Computed values

- ordered SnPtS2Te1.5Se0.5 (Cm): r2SCAN+D3(BJ) average distance d_avg from Te to the 3 nearest atoms 2.733 Å, average distance d_avg from Se to the 3 nearest atoms 2.595 Å
- HfZrTiTe3S3 (P1): r2SCAN+D3(BJ) average distance d_avg from Te to the 3 nearest atoms 2.864 Å
- In2Ga4TeS3Se2 (Cm): r2SCAN+D3(BJ) average distance d_avg from Te to the 3 nearest atoms 2.705 Å, average distance d_avg from S to the 3 nearest atoms 2.417 Å
- SbGa3Se4TeS (Cm): HSE06 hybrid DFT average distance d_avg from Te to the 3 nearest atoms 2.633 Å, average distance d_avg from S to the 3 nearest atoms 2.540 Å